When monoclinic Y2TaNbO8 (space group P2) is calculated with GGA-PBEsol, the mean bond length at the Nb site for 4-fold coordination is 1.915 angstrom and the mean bond length at the Ta site for 4-fold coordination is 1.927 angstrom.